the study of adsorption in HSE06 (starting from r²SCAN's structures) predicts that the (115) face of Al7 Ti3 in P$\bar{4}$m2, no. 115 has a H adsorption energy (HSE06) of -0.89 eV, a N adsorption energy (HSE06) of -2.06 eV and a difference in adsorption energies (H minus N) at the HSE06 level of 1.17 eV.

the study of adsorption in HSE06 (starting from r²SCAN's structures) gives the (01$\bar{1}$2) face of C1 N2 Th3 in P$\bar{3}$m1, no. 164 a H adsorption energy (HSE06) of -0.60 eV, a N adsorption energy (HSE06) of -1.61 eV and a difference in adsorption energies (H minus N) at the HSE06 level of 1.01 eV.

the study of adsorption in HSE06 (starting from r²SCAN+rVV10's structures) predicts that the (001) face of Rb3 Se4 V1 in Pnma, no. 62 (slab: large) has a H adsorption energy (HSE06) of 0.02 eV.

the study of adsorption in HSE06 (starting from r²SCAN+rVV10's structures) predicts that the (110) surface of Ni2Cu2Zn3Ge in P4/mmm has a H adsorption energy (HSE06) of -0.40 eV.

the study of adsorption in HSE06 (starting from r²SCAN+rVV10's structures) gives the (010) surface of Ba13In14OSe12 in Cm (remark: on one of two sides that nearly tie) a H adsorption energy (HSE06) of 0.58 eV.

the study of adsorption in HSE06 (starting from r²SCAN's structures) predicts that the (110) face of C2 Ni1 Sc1 in P4/nmm, no. 129 has a H adsorption energy (HSE06) of -0.76 eV, a CO adsorption energy (HSE06) of -1.76 eV and a HSE06 adsorption energy difference E$_{ads}$(H) − E$_{ads}$(CO) of 1.00 eV.

the study of adsorption in HSE06 (starting from r²SCAN's structures) gives the (010) face of Al4 Nb3 O14 in P$\bar{1}$, no. 2 a H adsorption energy (HSE06) of -3.30 eV.

the study of adsorption in HSE06 (starting from r²SCAN's structures) predicts that the (0001) face of C4 Re2 W3 in P6$_3$/mmc, no. 194 has a H adsorption energy (HSE06) of -0.64 eV, a Cl adsorption energy (HSE06) of -1.91 eV and a difference in adsorption energies (H minus Cl) at the HSE06 level of 1.27 eV.